Calculated properties

α-quartz SiO2, rhenium-for-silicon substitution, charge -1, spin 2, about C2 symmetry, nucleus: O with 2 Si at 1.59 to 1.62 Å, 3.55 Å from the atom with the most spin, mean of 2 alike / HSE06 hybrid DFT (remark: the ground state is unsure) / ¹⁷O hyperfine coupling (A_xx + A_yy + A_zz)/3: -0.71 MHz / anisotropic ¹⁷O hyperfine coupling constant b (A∥ = a + 2b): -0.24 MHz / e²qQ/h for ¹⁷O: -5.75 MHz / quadrupolar asymmetry parameter η_Q: 0.05 / spin-up minus spin-down electron count in the atom's Voronoi cell: 0.006 electrons / N_p↑ − N_p↓ in the atom's PAW sphere: 0.002 electrons
monoclinic HfO2, hafnium vacancy, charge -1, spin 1/2, about C1 symmetry, nucleus: O with 2 Hf at 1.91 to 1.96 Å, 2.55 Å from the atom with the most spin / r²SCAN on HSE06 geometries (remark: the state is in doubt; in a test radical the isotropic part was over 25% off the all-electron value) / ¹⁷O hyperfine coupling (A_xx + A_yy + A_zz)/3: -8.50 MHz / anisotropic ¹⁷O hyperfine coupling constant b (A∥ = a + 2b): -5.71 MHz